DFT results

H interstitial in amorphous InGaZnO<sub>4</sub>, H attached to both In (1.88 Å) and Ga (1.95 Å), 2.49 Å from the closest O, charge state q = -1 / DFT (r2SCAN) (remark: a learned potential made the glass; this method's wavenumbers just missed their lab check) / highest harmonic wavenumber of H: 1357 cm-1 / Bader charge of H: -0.48 e
amorphous gallium-zinc oxide (1:2 Ga:Zn), Ga atom (bonded to 5 O at 1.92 to 2.17 Å), quenched structure 2, no defects / LAK on r2SCAN geometries (remark: such values missed their lab check; a learned potential made the glass) / quadrupole coupling C_Q of ⁷¹Ga: -10.0 MHz
a-InGaZnO (In:Ga:Zn = 1:3:6), O atom (bonded to 1 In and 3 Zn; 3.87 Å from the defect) at interstitial H (charge +1; as a hydroxyl; nearest metals Zn at 2.2 Å, Zn at 2.4 Å, Zn at 2.4 Å, Ga at 2.6 Å and Zn at 2.8 Å) / DFT (r2SCAN) (remark: such values missed their lab check; a learned potential made the glass; includes a lasting rearrangement of the glass) / quadrupole coupling C_Q of ¹⁷O: 2.70 MHz / field-gradient asymmetry η: 0.56
a free-standing (011) film of 8 cation layers cut from polar orthorhombic (Pca21) Hf0.5Zr0.5O2, polar axis c, Hf and Zr in alternate planes, with 4 H2O taken up on each face per 37 Å² cell / r2SCAN+rVV10 (remark: not checked against measurements) / mean bond length of O bound to 3 cations (at the polarization's negative face): 2.07 Å / mean Bader charge of O bound to 3 cations (at the polarization's negative face): -1.28 e / mean bond length of OH bound to 1 cation (at the polarization's negative face): 2.07 Å / mean Bader charge of OH bound to 1 cation (at the polarization's negative face): -0.67 e / mean bond length of OH bound to 2 cations (at the polarization's negative face): 2.16 Å / mean Bader charge of OH bound to 2 cations (at the polarization's negative face): -0.70 e
HN(CH<sub>3</sub>)<sub>2</sub> adsorbate on Ir(111) / optB88-vdW//rev-vdW-DF2 (remark: the same calculation in rev-vdW-DF2 missed its lab check) / adsorption energy (negative if bound): -1.58 eV / formation energy (against CH4(g), NH3(g) and H2(g)): 0.30 eV
the reaction cyclo[CH(SiI2)CHCHCHCH]* → (Cp)* + SiI2* on Si-terminated IrSi(011) (axes b < a < c) / optB88-vdW//rev-vdW-DF2 (remark: not checked against measurements) / reaction energy (each species adsorbed separately): 0.29 eV
LaRh<sub>2</sub>B<sub>2</sub>C [#139], cell and coordinates from the r²SCAN meta-GGA / LAK + Boltzmann transport with a constant mean free path (remark: the same calculation in r2SCAN missed its lab check) / ordinary weak-field Hall coefficient at 295 K (negative if electron-like) (field along a): 1.62 ×10⁻¹⁰ m³/C / ordinary weak-field Hall coefficient at 295 K (negative if electron-like) (field along c): 2.44 ×10⁻¹⁰ m³/C / ordinary weak-field Hall coefficient at 295 K (negative if electron-like) (averaged over directions): 1.89 ×10⁻¹⁰ m³/C
bare silicon (001) wafer surface, 2×1 reconstructed, reaction GeH4(g) → GeH3* + H* (dissociative adsorption; GeH3 goes to the P atom and H to the Si atom) at the two atoms of one dimer (bare Si and bare P), surface supercell of 2.36 nm² / transition-state theory on r2SCAN+rVV10 (remark: this method missed its lab check on barriers) / log10 of the rate of crossing the barrier in s⁻¹ (from the gas at 1 Torr, per free site, 400 °C): 1.3 / log10 of the rate of crossing the barrier in s⁻¹ (from the gas at 1 Torr, per free site, 600 °C): 1.7 / log10 of the rate of crossing the barrier in s⁻¹ (from the gas at 1 Torr, per free site, 800 °C): 2.0 / log10 of the rate of crossing the barrier in s⁻¹ (from the gas at 1 Torr, per free site, 1000 °C): 2.3
O dangling bond (backed by one Si) near the interface of SiO2 on the polar faces of 4H-SiC, 3.3 Å into the amorphous SiO2 from interface 1, the Si face, (0001), of 4H-SiC against SiO2, total charge 0, reaction: O-H + H′2 → O-H′ + HH′ / RPBE (remark: one path at one site in one model; the same calculation in HSE06 missed its lab check) / forward barrier: 3.08 eV / reverse barrier: 3.12 eV / reaction energy (final less initial state): -0.03 eV
aqueous cleavage of the Si-O bond of Si(OSi(OH)3)2F-OSi(OH)3 (a cluster model of SiO2) by water, model with 3 extra explicit waters, reacting associatively in pure water / ωB97M-V/C-PCM//B3LYP-D4 (remark: this method missed its lab check) / Gibbs energy of the fourth transition state relative to the separated reactants (Si-O breaks, 25 °C): 51.0 kJ/mol / Gibbs energy of the product complex relative to the separated reactants (25 °C): 28.0 kJ/mol
the gas-phase abstraction RhCl(PF3)2 + CH3 → Rh(PF3)2 + CH3Cl / PW6B95-D3(BJ)//ωB97X-D3(BJ) (remark: the same calculation in ωB97M-V missed its lab check on activation energies) / activation enthalpy at 298 K (from separated reactants, doublet path): 13.5 kJ/mol
wurtzite ZnO [P63mc], Cu on Zn's site next to F on O's site, charge 0, atom: Zn with 3 O at 1.93 to 1.94 Å and 1 F at 2.08 Å, 2.1 Å from the defect / PBEsol ΔSCF on r2SCAN geometries (remark: such values missed their lab check, which had only other elements) / core-level Zn 2p binding-energy shift (relative to the perfect crystal): 0.42 eV